First-principles data

| compound | symmetry | system | method | remark | result |
|---|---|---|---|---|---|
| PdNi3SiGe3 | Pm | +2.25% shear strain between [001] and [010] | DFT-PBE | - | D(E) averaged from about 0.2 eV below to about 0.2 eV above EF 0.310 states/eV per atom |
| WNbC2 | R-3m | - | DFT-PBEsol | - | D(E) averaged from about 0.2 eV below to about 0.2 eV above EF 0.428 states/eV per atom |
| LiLaSb2 | P4/nmm | -2.25% biaxial strain in the (001) plane, other dimensions held | DFT-PBEsol | doubtful | D(E) averaged from about 0.2 eV below to about 0.2 eV above EF 0.169 states/eV per atom |
| Ta3WHfC5 | Imm2, no. 44 | - | DFT-PBEsol | - | D(E) averaged from about 0.2 eV below to about 0.2 eV above EF 0.329 states/eV per atom |
| rocksalt GaAs | Fm-3m, no. 225 | constrained to the AlAs lattice | DFT-PBE | - | D(E) averaged from about 0.2 eV below to about 0.2 eV above EF 0.524 states/eV per atom; average Fermi velocity 9.552 10⁵ m/s |
| Ag2Cu3InSn2 | Pm, no. 6 | biaxial ε∥ = +2%, (100) plane | DFT-PBE | - | D(E) averaged from about 0.2 eV below to about 0.2 eV above EF 0.347 states/eV per atom; elastic strain energy 3.652 meV per atom; ⟨σ∥⟩ (tension positive) 1.645 GPa |
| Co4C2AsCl | P-6m2, no. 187 | at 4 gigapascals | DFT-PBEsol | - | D(E) averaged from about 0.2 eV below to about 0.2 eV above EF 0.460 states/eV per atom |
| La2RuAlO6 | I4/m, no. 87 | biaxial ε∥ = +1.5%, (001) plane | MS2 | - | D(E) averaged from about 0.2 eV below to about 0.2 eV above EF 0.296 states/eV per atom; spin polarization near the Fermi level -99.58 %; maximum local spin moment 0.734 Bohr magnetons |
| MnCo | P-6m2 | -1.5% uniaxial strain along [0001] | DFT (LDA) | - | D(E) averaged from about 0.2 eV below to about 0.2 eV above EF 1.202 states/eV per atom; average Fermi velocity 3.351 10⁵ m/s; elastic strain energy 3.869 meV per atom; tension-positive uniaxial stress -8.575 GPa |
| TaNbN2 | P-6m2, no. 187 | - | DFT-r2SCAN | doubtful | D(E) averaged from about 0.2 eV below to about 0.2 eV above EF 0.044 states/eV per atom |
| Ge3Si2C3 | Amm2 | - | DFT-PBE | - | D(E) averaged from about 0.2 eV below to about 0.2 eV above EF 0.273 states/eV per atom |
| CaIn2Si2 | P4mm, no. 99 | +1.5% [001] uniaxial strain | PBE+D3(BJ) | doubtful | D(E) averaged from about 0.2 eV below to about 0.2 eV above EF 0.165 states/eV per atom |
| Ag3CdNiSe4 | P-43m, no. 215 | - | SCAN | - | D(E) averaged from about 0.2 eV below to about 0.2 eV above EF 0.548 states/eV per atom; spin polarization near the Fermi level 27.03 %; maximum local spin moment 0.981 Bohr magnetons |
| VPt2Te6 | - | 2D slab | DFT-PBE | - | D(E) averaged from about 0.2 eV below to about 0.2 eV above EF 0.463 states/eV per atom; spin polarization near the Fermi level 64.16 %; maximum local spin moment 1.571 Bohr magnetons |
| CsCl-type TmZn | - | - | DFT-r2SCAN | - | D(E) averaged from about 0.2 eV below to about 0.2 eV above EF 3.621 states/eV per atom; average Fermi velocity 0.962 10⁵ m/s; spin polarization near the Fermi level -84.40 %; maximum local spin moment 1.510 Bohr magnetons |
| InN | P-6m2, no. 187 | - | rSCAN | doubtful | D(E) averaged from about 0.2 eV below to about 0.2 eV above EF 0.083 states/eV per atom |